Calculated properties

Pb3F5I (Cmc21) by r2SCAN -> largest Pb–ligand distance in the first coordination shell 2.999 Å